Simulation summary

β-magnesium silicide by vdW-DF-cx → longitudinal elastic wave velocity 7.63 km s⁻¹, shear sound velocity 4.82 km s⁻¹, Debye temperature θ_D 569 K [measured: Debye temperature 450 K]
NdAlGe [I41md] by DFT (PBE) → longitudinal elastic wave velocity 4.93 km s⁻¹, shear sound velocity 2.94 km s⁻¹, Debye temperature θ_D 342 K